Calculated properties

crystal & theory & remark & result \\
\hline
reaction MoH2Cp2* + O* → MoH2(cyclo[CCHCHCHCH])(Cp)* + OH* on Mo(321) & rev-vdW-DF2 & a much lower path may exist & C-H distance in the transition state (breaking bond) 1.52 Å; H-O distance in the transition state (forming bond) 1.20 Å; magnitude of the transition state's imaginary frequency (rigid slab) 1359 cm-1; net Bader charge on the adsorbate in the transition state -1.74 e; zero-point correction to the forward barrier -0.02 eV \\
the reaction CH3CH2CH2C* → CH3CH2CHC* + H* on Ru(10-15) & rev-vdW-DF2 & - & C-H distance in the transition state (breaking bond) 1.59 Å; magnitude of the transition state's imaginary frequency (rigid slab) 863 cm-1; net Bader charge on the adsorbate in the transition state -0.57 e; zero-point correction to the forward barrier -0.13 eV \\
loss of one H atom from adsorbed CH3N(CH)CH3 to the Ir(111) surface, leaving CH3N(CH)CH2* and H* & rev-vdW-DF2 & - & C-H distance in the transition state (breaking bond) 1.42 Å; magnitude of the transition state's imaginary frequency (rigid slab) 781 cm-1; net Bader charge on the adsorbate in the transition state -0.10 e; zero-point correction to the forward barrier -0.15 eV \\
loss of one H atom from adsorbed C2H2 to the Rh(211) surface, leaving CHC* and H* & rev-vdW-DF2 & - & C-H distance in the transition state (breaking bond) 1.55 Å; magnitude of the transition state's imaginary frequency (rigid slab) 759 cm-1; net Bader charge on the adsorbate in the transition state -0.45 e; zero-point correction to the forward barrier -0.15 eV \\